hexagonal HfAuGa [P-6m2, hexagonal]; PBE; formation enthalpy: -0.52 eV atom⁻¹
cubic Mn3Ge [Pm-3m, cubic]; PET-OMat-S (machine-learned potential); formation enthalpy: -0.14 eV atom⁻¹
monoclinic GeSSe [Cc, monoclinic]; PBE (remark: doubtful: it includes the strain energy of another functional's geometry); formation enthalpy: -0.27 eV atom⁻¹
monoclinic ZrSnS4 [P2/m, monoclinic], atomically thin sheet, 1-layer slab; rev-vdW-DF2; formation enthalpy: -0.97 eV atom⁻¹
monoclinic Na2ZnHfO4 [C2/m, monoclinic]; r²SCAN; formation enthalpy: -2.49 eV atom⁻¹
rhombohedral ScIn2Al2N5 [R3m, rhombohedral]; PBEsol; formation enthalpy: -0.85 eV atom⁻¹
trigonal Au3In2Ga4 [P-3m1, trigonal]; PBEsol; formation enthalpy: -0.26 eV atom⁻¹
wolframite-type ScTaO4; PBE; formation enthalpy: -3.27 eV atom⁻¹
orthorhombic CsRbTl2BrCl5 [Imm2, orthorhombic]; PW91 (remark: doubtful: it includes the strain energy of another functional's geometry); formation enthalpy: -1.33 eV atom⁻¹
hexagonal LiS [P-62m, hexagonal]; PBEsol; formation enthalpy: -0.95 eV atom⁻¹
orthorhombic CdAgAsO4 [Cmcm, orthorhombic]; MACE-MPA-0 (machine-learned potential); formation enthalpy: -1.14 eV atom⁻¹
W4Al4BiSb3 [Imm2]; PET-OMat-S (machine-learned potential); formation enthalpy: 0.22 eV atom⁻¹
cubic CeB6 [Pm-3m, cubic]; LDA (remark: doubtful: it includes the strain energy of another functional's geometry); formation enthalpy: -0.49 eV atom⁻¹; vs experiment: formation enthalpy = -351.46 kJ/mol (298 K)
hexagonal FeGe [P6/mmm, hexagonal]; r²SCAN (remark: doubtful: it includes the strain energy of another functional's geometry); formation enthalpy: 0.02 eV atom⁻¹
Bi2SbAsSe3Te3 [Pm]; PET-OMAD-S+D3(BJ) (machine-learned potential); formation enthalpy: -0.20 eV atom⁻¹
trigonal Ag2Cr3Se5STe [P31m, trigonal]; MACE-MPA-0 (machine-learned potential); formation enthalpy: -0.31 eV atom⁻¹
monoclinic Al6P2As3Sb [Cm, monoclinic]; SCAN (remark: doubtful: it includes the strain energy of another functional's geometry); formation enthalpy: -0.54 eV atom⁻¹
TaN [P63/mmc]; PBEsol; formation enthalpy: -1.27 eV atom⁻¹; vs experiment: TaN (phase not stated): formation enthalpy = -58.2 kcal/mol, or -1.26 eV/atom (298 K)
cubic FeMn [Pm-3m, cubic]; r²SCAN; formation enthalpy: 0.24 eV atom⁻¹
tetragonal Ca2ZrTiO6 [I4/m, tetragonal]; r2SCAN+D3(BJ); formation enthalpy: -3.52 eV atom⁻¹
trigonal CO2 [P3_121, trigonal]; PBEsol; formation enthalpy: -0.88 eV atom⁻¹
monoclinic Bi2SbGaTe6 [Cm, monoclinic]; MACE-MPA-0 (machine-learned potential) (remark: doubtful: it includes the strain energy of another functional's geometry); formation enthalpy: -0.22 eV atom⁻¹
Bi2BrI3Cl2, atomically thin sheet; PBE+D3(BJ) (remark: doubtful: it includes the strain energy of another functional's geometry); formation enthalpy: -0.85 eV atom⁻¹
orthorhombic VSnO4 [Cmmm, orthorhombic]; PBEsol; formation enthalpy: -2.03 eV atom⁻¹